Simulation summary

Task: estimate the r2SCAN meta-GGA result for wurtzite AlN alloyed with In at 8.33% of the cation sites ((0001) film, -2% biaxial strain, one Al44In4N48 SQS, single-domain) (remark: not checked against measurements).
Answer: elastic stiffness constant C11 421 GPa, elastic stiffness constant C12 164 GPa, elastic stiffness constant C13 109 GPa, elastic stiffness constant C33 425 GPa and elastic stiffness constant C44 106 GPa

Q: What does GGA-PBEsol give for wurtzite AlN with 8.33% Ca and 8.33% Hf on the cation sublattice (fully relaxed, single Al40Ca4Hf4N48 SQS, single domain) (remark: not checked against measurements)?
A: The elastic stiffness constant C11 is 309 GPa, the elastic stiffness constant C12 is 135 GPa, the elastic stiffness constant C13 is 116 GPa, the elastic stiffness constant C33 is 265 GPa and the elastic stiffness constant C44 is 93 GPa.